First-principles data

Crystal  Space group  System  Functional  Remark  Highest zone-center phonon [cm-1]
V3C2N  Immm  +1% biaxial strain in the (001) plane  GFN1-xTB (tight binding)  without LO-TO splitting  509